With r2SCAN+rVV10, we obtain for HfI₃ (P6₃/mcm) an unscreened plasma frequency of 2.31 eV, a root-mean-square Fermi velocity of 4.84 ×10⁵ m/s, a λ × ρ_0 of 58.7 ×10⁻¹⁶ Ω m², a min. plasma freq. of 0.88 eV, a highest plasma frequency ω_p in any direction of 3.81 eV and a best-axis ρλ of 27.8 ×10⁻¹⁶ Ω m².
Calculations on Ba₂MgZn₃In₄ (P4̄m2) with r²SCAN yield a bare intraband plasma frequency ħω_p of 4.96 eV, a lowest bare plasma energy over all polarisations of 4.70 eV, a lowest bulk plasmon energy of 10.54 eV, a plasmonic quality factor −ε_1/ε_2 at 633 nm of 0.14, a solar absorptance at zero transmittance of 40 % and a luminous transmittance T_lum for a 10 nm thin film of 25 %.
With r²SCAN, we obtain for TaNbO₄ (I4₁md) a K/G of 2.96, a longitudinal wave speed c_L of 6.96 km s⁻¹, a transverse wave speed c_T of 3.36 km s⁻¹, a v_m of 3.78 km s⁻¹, a T_D of 494 K and an amorphous limit of the lattice thermal conductivity of 1.5 W/mK.
With r²SCAN, we obtain for TiTaMn (I4mm) (remark: metallic, and in good metals electrons carry most of the heat) a K/G of 2.34, a longitudinal wave speed c_L of 5.30 km s⁻¹, a transverse wave speed c_T of 2.77 km s⁻¹, a v_m of 3.10 km s⁻¹, a T_D of 375 K and an amorphous limit of the lattice thermal conductivity of 1.0 W/mK.
With r²SCAN, we obtain for CaRh₃SnSi (P6̄m2) an electric field gradient (EFG) V_zz at calcium nuclei of 1.17 ×10²¹ V/m², an asymmetry parameter of the electric field gradient at Ca of 0.00, a magnitude of the Ca quadrupole coupling constant of 1.16 MHz, a highest-frequency Ca NQR line of 0.248 MHz, an electric field gradient (EFG) V_zz at rhodium nuclei of 5.50 ×10²¹ V/m² and an asymmetry parameter of the electric field gradient at Rh of 0.04.
With r²SCAN, we obtain for Y2Ir3PdGe4 (P-4m2) a ΔE_f of -0.8 eV per atom.
Calculations on Rb₃Ag₂SnCl₉ (P3̄m1) with r2SCAN+rVV10 yield an avg. Bader charge (Rb) of 0.89 e, an avg. Bader charge (Ag) of 0.66 e, an avg. Bader charge (Sn) of 2.02 e and an avg. Bader charge (Cl) of -0.67 e.
With r²SCAN, we obtain for Y₄NiPd₃ (Pmm2) an interband part of Im ε(ω) at a photon energy of 0.5 eV of 24, an interband part of Im ε(ω) at a photon energy of 0.75 eV of 32, an interband part of Im ε(ω) at a photon energy of 1 eV of 24, an interband part of Im ε(ω) at a photon energy of 1.25 eV of 24, an interband part of Im ε(ω) at a photon energy of 1.5 eV of 20 and an interband part of Im ε(ω) at a photon energy of 2 eV of 16.
With r²SCAN, we obtain for Cu₅Ga (P6̄2m) a bare intraband plasma frequency ħω_p of 8.00 eV, a lowest bare plasma energy over all polarisations of 7.48 eV, a lowest bulk plasmon energy of 13.07 eV, a plasmonic quality factor −ε_1/ε_2 at 633 nm of 2.2, a solar absorptance at zero transmittance of 22 % and a luminous transmittance T_lum for a 10 nm thin film of 37 %.
Calculations on Ho₂Ni₂Pb (Cmmm) with r²SCAN yield an elastic constant C11 of 104 GPa, an elastic constant C12 of 70.3 GPa, an elastic constant C13 of 83.3 GPa, an elastic constant C22 of 139 GPa, an elastic constant C23 of 51.9 GPa and an elastic constant C33 of 109 GPa.
Calculations on KCaCu₂Cl₆ (P1̄) with r2SCAN+U+rVV10 yield a Ca 3d projected DOS at the Fermi level (states/eV per Ca atom) of 0.057, a Cu 3d projected DOS at the Fermi level (states/eV per Cu atom) of 2.40 and a Cl 3p projected DOS at the Fermi level (states/eV per Cl atom) of 0.45.
Calculations on SrNiPdBi₂ (P2₁/m) with r²SCAN yield an average volume of strontium atoms by Bader partitioning of 19.9 Å3, an average volume of nickel atoms by Bader partitioning of 17.5 Å3, an average volume of palladium atoms by Bader partitioning of 22.8 Å3 and an average volume of bismuth atoms by Bader partitioning of 29.6 Å3.
With r²SCAN, we obtain for LaPd₂Au₃ (Imm2) an elastic constant C44 of 54.2 GPa, an elastic constant C55 of 55.7 GPa and an elastic constant C66 of 29.5 GPa.
Calculations on Co₂Al (Cmmm) with r²SCAN yield an interband part of Im ε(ω) at a photon energy of 3 eV of 11 and an interband part of Im ε(ω) at a photon energy of 5 eV of 6.7.
Calculations on La₂PtAuZn₄ (Amm2) with r²SCAN yield an avg. Bader charge (La) of 1.47 e, an avg. Bader charge (Pt) of -1.43 e, an avg. Bader charge (Au) of -1.24 e and an avg. Bader charge (Zn) of -0.07 e.
With r²SCAN, we obtain for PrCr2Al20 (Fd-3m) a local magnetic moment on Pr excluding 4f moments of 0.03 μB and a local magnetic moment on Cr excluding 4f moments of 1.76 μB.
Calculations on ScZnSn (P6₃/mmc) with r²SCAN yield an interband part of Im ε(ω) at a photon energy of 0.5 eV of 15, an interband part of Im ε(ω) at a photon energy of 0.75 eV of 21, an interband part of Im ε(ω) at a photon energy of 1 eV of 27, an interband part of Im ε(ω) at a photon energy of 1.25 eV of 28, an interband part of Im ε(ω) at a photon energy of 1.5 eV of 36 and an interband part of Im ε(ω) at a photon energy of 2 eV of 23.
Calculations on EuAl2Ge2 (P-3m1) with r²SCAN yield a compression modulus of 63 GPa.
Calculations on BaMn(PO₄)₂ (C2/m) with r2SCAN+U yield a ΔE_f of -2.6 eV per atom.
With r²SCAN, we obtain for CuScSn₂S₅ (Cmc2₁) a copper 3d occupation number per atom of 9.7, a normalized first moment of the occupied Cu 3d projected density of states about the VBM of -2.05 eV, a scandium 3d occupation number per atom of 1.7, a tin 5s occupation number per atom of 1.5, a normalized first moment of the occupied Sn 5s projected density of states about the VBM of -6.92 eV and a tin 5p occupation number per atom of 1.8.
Calculations on BaUO₂(PO₄)F (P2₁/c) with r²SCAN yield a phosphorus 3p occupation number per atom of 1.0, a normalized first moment of the occupied P 3p projected density of states about the VBM of -4.55 eV, an oxygen 2p occupation number per atom of 4.8, a normalized first moment of the occupied O 2p projected density of states about the VBM of -2.30 eV, a fluorine 2p occupation number per atom of 5.5 and a normalized first moment of the occupied F 2p projected density of states about the VBM of -3.20 eV.
Calculations on Ba₃Pd₂Pt₇ (R3̄m) with r²SCAN yield a ΔE_f of -0.7 eV per atom.
With r2SCAN+rVV10 shifted to the HSE06 gap, we obtain for K₂ReBr₄Cl₂ (C2/m) a direct absorption onset at α = 1 μm⁻¹ of 3.08 eV, a calculated offset of the absorption onset above the band gap of 0.40 eV, a direct absorption onset at α = 10 μm⁻¹ of 3.19 eV, a linear absorption coefficient (direct transitions, 589 nm) of 0.00 per μm and an ideal PCE at 0.5 μm absorber thickness (direct transitions only) of 2.7 %.
With r²SCAN, we obtain for Ca₄In₃Sn (P4/mmm) a Ca 3d projected DOS at the Fermi level (states/eV per Ca atom) of 0.29, an In 5s projected DOS at the Fermi level (states/eV per In atom) of 0.051, an In 5p projected DOS at the Fermi level (states/eV per In atom) of 0.47, a Sn 5s projected DOS at the Fermi level (states/eV per Sn atom) of 0.051 and a Sn 5p projected DOS at the Fermi level (states/eV per Sn atom) of 0.48.
Calculations on NaCa2AsO (P4/mmm) with HSE yield a calculated lowest direct bandgap of 1.67 eV and a calculated E_gap with SO coupling of 1.63 eV.
With r2SCAN+rVV10, we obtain for CsLu3Cu2Te6 (C2/m) an average volume per atom of 31 A^3/atom.
With r2SCAN+rVV10, we obtain for La₄SbP₃ (Pmmm) an unscreened plasma frequency of 0.56 eV, a root-mean-square Fermi velocity of 3.17 ×10⁵ m/s, a λ × ρ_0 of 530 ×10⁻¹⁶ Ω m², a min. plasma freq. of 0.54 eV, a highest plasma frequency ω_p in any direction of 0.60 eV and a best-axis ρλ of 512 ×10⁻¹⁶ Ω m².
Calculations on Zr₄Al (I4/m) with r²SCAN yield a Re(ε) at 633 nm of -3.1 and an imaginary part of the dielectric constant at a wavelength of 633 nm of 25.
With r²SCAN, we obtain for Ca₃(SeO₄)(TeO₃)₂ (P2₁) an elastic constant C44 of 30.8 GPa, an elastic constant C55 of 23.5 GPa, an elastic constant C66 of 5.4 GPa, an elastic constant C15 of -8.6 GPa, an elastic constant C25 of -4.6 GPa and an elastic constant C35 of -2.8 GPa.
With r2SCAN+U, we obtain for Mn₃W(PO₄)₆ (R3) a ΔE_f of -2.2 eV per atom.
With r²SCAN, we obtain for Ag3AuSeS (I213) an average electron effective mass of 0.23 mₑ.
With r²SCAN, we obtain for MnGaB (Cmmm) a resistivity × MFP, worst axis of 90.0 ×10⁻¹⁶ Ω m².